{"compound": "rhombohedral CaReF6", "space_group": "R-3m", "method": "AM05", "remark": "doubtful: it includes the strain energy of another functional's geometry", "E_form [eV atom⁻¹]": -2.52}